Computed values

With DFT (LDA), we obtain for calcium-doped ZrO2 in the polar Pca2_1 phase, Ca on 3.12% of cation sites with compensating V_O on 1.56% of O sites (in-plane cell vectors of the polar phase's (111) plane scaled by +3% biaxial strain, own orientation of lowest energy, one special quasi-random Zr31CaO63 cell) (remark: not checked against measurements) an energy relative to the polar Pca21 film of 0.0 meV per formula unit.

Calculations on the etch step CH2F2(g) → CH2F (on 1 O) + F (on 1 Al) (CH2F2 breaking its C-F bond) on clean alpha-Al2O3 (0001) (cell area 1.37 nm²) with transition-state theory on rev-vdW-DF2//r²SCAN+rVV10 (remark: not checked against measurements) yield a log10 of the rate of crossing the barrier in s⁻¹ (from the gas at 1 Torr, per free site, 250 °C) of 1.6, a log10 of the rate of crossing the barrier in s⁻¹ (from the gas at 1 Torr, per free site, 600 °C) of 1.5, a log10 of the rate constant of crossing the barrier in s⁻¹ (from the adsorbed state, 25 °C) of 0.7, a log10 of the rate constant of crossing the barrier in s⁻¹ (from the adsorbed state, 250 °C) of 5.5 and a log10 of the rate constant of crossing the barrier in s⁻¹ (from the adsorbed state, 600 °C) of 8.1.

With DFT (LDA), we obtain for sphalerite-structure Al0.83Sc0.17N:Ga (16.7 at.% of cations) (fully relaxed Al32Sc8Ga8N48 supercell, one special quasi-random structure) (remark: the same calculation in HSE06 missed its lab check) a calculated band gap (counting any defect levels) of 3.08 eV.

With ωB97M-V//ωB97X-D3(BJ), we obtain for gaseous Ni(CO)2(NMe3) (name: dicarbonyl(trimethylamine)nickel) (remark: not checked against measurements; the double hybrid and the other functionals disagree) a vertical ionization energy of 6.81 eV and an adiabatic ionization energy of 6.16 eV.

Calculations on Ag_Hf in baddeleyite-type hafnium oxide (charge-state-specific ground-state geometry) with DFT (r2SCAN) (remark: the supercell may bias an open shell's anisotropy; not checked against measurements) yield a lowest principal value of the elastic dipole (positive if it expands the crystal) (charge -2, Fermi level at the valence band top) of 4.5 eV, a middle principal value of the elastic dipole (positive if it expands the crystal) (charge -2, Fermi level at the valence band top) of 10.3 eV and a highest principal value of the elastic dipole (positive if it expands the crystal) (charge -2, Fermi level at the valence band top) of 16.3 eV.

With DFT (r2SCAN), we obtain for the bound Cl–vacancy pair, with the vacancy on the N site, in cubic zirconium nitride (#225) (Cl coordination: 6 Zr + 12 N) a shortest Cl-Zr distance of 2.52 Å, a shortest Cl-N distance of 3.25 Å and a distance of Cl from the nearest ideal N site (a vacated one) of 0.00 Å.

With r²SCAN+rVV10, we obtain for the reaction HfCp(NMe2)3 → C11H22HfN3* + H* (by C-H scission; HfCp(NMe2)3 = (cyclopentadienyl)tris(dimethylamido)hafnium) at a full inhibitor layer of methanethiol (bound by MeSH → CH3S* + ½ H2; 6.1 per nm²) on clean Cu(111) (surface cell area 1.48 nm²) (remark: not checked against measurements; other bonds change too; the inhibitors move aside, over an unknown barrier) a reaction energy (from the separated reactants to the adsorbed products) of 0.61 eV.

With HSE06 on r²SCAN geometries, we obtain for an H atom (neighbours Ga at 1.56 Å (which has 3 O); nearest O at 2.70 and 2.84 Å) at an O vacancy holding one H (charge 0; as H on metal; the missing O was bonded to 2 In and 1 Ga; nearest metals Ga at 1.7 Å, In at 2.7 Å, Zn at 3.3 Å, Ga at 3.3 Å and In at 3.4 Å) in InGaZnO4 in a low-density amorphous state at 4.75 g/cm³ (remark: not checked against measurements; a learned potential made the glass) an isotropic ¹H hyperfine coupling of 2.5 MHz, a principal ¹H hyperfine value (smallest in size) of 1.6 MHz, a principal ¹H hyperfine value (middle in size) of 1.9 MHz and a principal ¹H hyperfine value (largest in size) of 4.1 MHz.

Calculations on a C atom (in CO; bonded to O, and to 3 Mo of the surface) of reacted tricarbonyl(2,3-dimethylbutadiene)ruthenium (split into C8H10O2Ru (on Mo) and CO (on Mo)) on bare Mo(110) (coverage 0.89 per nm²) with r²SCAN on r²SCAN+rVV10 geometries (remark: other products may be lower) yield a Bader charge of C (ground state) of 0.23 e, a Bader charge of C (with the core hole, counting its charge) of -0.39 e and an adsorbate's gain of Bader electrons with the core hole (which overstates the charge transfer) of 1.11.

Calculations on two hcp ruthenium(0001) electrodes joined by 3.5 carbon atoms per square nanometre (from bottom to top, no twist between close-packed directions) with DFT (r2SCAN) (remark: this method missed its lab check; an idealized interface) yield a work of separation (at the weakest cut) of 4.97 J/m².

Calculations on the reaction Al(EtCp)Cl2* → Al(EtCp)Cl* + Cl* on Al/Ir-terminated IrAl(110) with rev-vdW-DF2 yield a Al-Cl distance in the transition state (breaking bond) of 2.88 Å, a magnitude of the transition state's imaginary frequency (rigid slab) of 70 cm-1, a net Bader charge on the adsorbate in the transition state of -0.30 e and a zero-point correction to the forward barrier of -0.02 eV.

Calculations on an isolated S⁰–Pb⁰ atom pair (lab energies for Pb on stationary S, classical scattering off the repulsive wall of the lowest electronic state found) with scalar-relativistic r²SCAN (remark: not checked against measurements) yield a nuclear stopping cross section (at 746 eV) of 776 eV Å², a nuclear stopping cross section (at 2239 eV) of 1430 eV Å², a nuclear stopping cross section (at 7463 eV) of 2570 eV Å² and a nuclear stopping cross section (at 22389 eV) of 3910 eV Å².